HfAu5Zn4 intermetallic (P4/mmm), (110) facet, thickness t = 6.6 Å by PBEsol → electron work function 4.62 eV